Computed values

1. hexagonal GaN, neutral V_Ga center, 36-site supercell: rSCAN net μ_spin per cell 3 μB, max. atomic spin moment ms 0.271 μB